We ran RPBE//r²SCAN+rVV10 on Br-adsorbed Ag(111) (θ = 10.4 Br/nm², initially adsorbate-free surface) (0.86 nm² slab cell) (remark: a rebuilt layer, which a real surface needn't reach; r2SCAN+rVV10 missed its lab check on level shifts) and found that its Φ is 5.89 eV and its work function change upon surface modification is 1.63 eV.

When the Rh(100) surface with adsorbed 1,3-cyclohexadiene (1.16 nm² cell, chd: 1,3-cyclohexadiene) is calculated with rev-vdW-DF2 (remark: at best metastable in rev-vdW-DF2; a forced packing, past saturation), the work function of the adsorbate-covered surface at 5.2 per nm² is 3.54 eV and the average Bader charge per adsorbate at a coverage of 5.2 nm⁻² is -0.25 e.

When a free-standing 2.96 nm thick (111) film of Ta (Im-3m) (31 atomic layers) is calculated with DFT-r2SCAN (remark: this method missed its lab check on elements' work functions; magnetic here, unlike the bulk, perhaps spuriously), the work function Φ is 3.88 eV.

When a free-standing 1.47 nm thick (0001) film of tantalum heminitride (Ta2N) (P-3m1, #164) (9-atomic-layer slab, Ta-terminated on both sides, unrelaxed spacing of 1.26 Å to the subsurface N layer) is calculated with DFT-r2SCAN (remark: this method missed its lab check on elements' work functions), the work function Φ is 4.87 eV.

We ran r²SCAN+rVV10 on initially bare Nb(110), after adsorbing 1.1 Br per nm² (0.92 nm² cell) (remark: this method missed its lab check on level shifts) and found that its Φ is 4.52 eV and its work function change upon surface modification is -0.17 eV.

When F-adsorbed Ru(10-10) (θ = 1.1 F/nm², initially adsorbate-free surface) (0.92 nm² slab cell) is calculated with r²SCAN+rVV10 (remark: r2SCAN+rVV10's magnetism here may be an artefact; this method missed its lab check on level shifts), the Φ is 5.16 eV and the work function change upon surface modification is 0.30 eV.

When a free-standing 0.87 nm thick (111) film of titanium disilicide (TiSi2) (Fddd, #70) (axes labelled so that a is shortest and c longest, 14-layer slab, both surfaces Si-terminated, cut plane 0.28 Å above the next Si layer, 4.4 F atoms/nm² in an ordered overlayer on the upper surface) is calculated with DFT-r2SCAN (remark: this method missed its lab check on elements' work functions), the WF (avg. of top and bottom faces) is 5.15 eV.

We ran RPBE on rescaled r²SCAN geometries on a free-standing 1.11 nm thick (001) film of NiSi (Pnma) (16 atomic layers, both faces Si-terminated and cut 0.59 Å above the next Ni layer, with 5.9 O atoms/nm² adsorbed in an ordered layer on the top face) (remark: this method missed its lab check on elements' work functions) and found that its WF (avg. of top and bottom faces) is 4.86 eV.

When O-adsorbed Ir(111) (θ = 11.8 O/nm², initially adsorbate-free surface) (0.76 nm² slab cell) is calculated with rev-vdW-DF2//r²SCAN+rVV10 (remark: a rebuilt layer, which a real surface needn't reach; r2SCAN+rVV10 missed its lab check on level shifts), the Φ is 6.50 eV and the work function change upon surface modification is 0.73 eV.